When Ba2MgTe3O12 (space group R-3m) is calculated with DFT-r2SCAN, the V_zz at the Ba nucleus is 1.21 ×10²¹ V/m², the η of the EFG at Ba is 0.00, the size of the Ba NMR quadrupolar coupling C_Q is 6.89 MHz, the position of the highest-frequency peak in the barium NQR spectrum is 3.45 MHz, the V_zz at the Mg nucleus is 0.55 ×10²¹ V/m² and the η of the EFG at Mg is 0.00.

When C18H20B2F6MnN12Sb (space group P-1) is calculated with r²SCAN+rVV10, the formation energy is -0.4 eV atom⁻¹.

When RaFe2(PO4)2 (space group P-1) is calculated with r²SCAN+U, the absolute value of the spin moment μ_S at the Fe site (SOC included) is 3.48 μB.

We ran DFT-r2SCAN on ThAuSi (space group P-6m2) and found that its electronic density of states at the Fermi level N(E_F) is 0.76 per eV per atom.